DFT results

At the HSE06 level, SnGeSi (P3m1) shows a lowest optical phonon frequency at Γ (imaginary shown as negative) of 49.00 cm-1.
At the HSE12s level, YNb2Ge2 (I4/mmm) shows a lowest optical phonon frequency at Γ (imaginary shown as negative) of 142.1 cm-1.
At the HSE06 level, CuInPtTi (F-43m) (on the lattice of TiNiCuIn) shows a lowest optical phonon frequency at Γ (imaginary shown as negative) of 131.5 cm-1.
According to PBEsol, low-pressure magnesium boron nitride (+1% biaxial strain in the (11-20) plane) has a lowest optical phonon frequency at Γ (imaginary shown as negative) of 53.49 cm-1.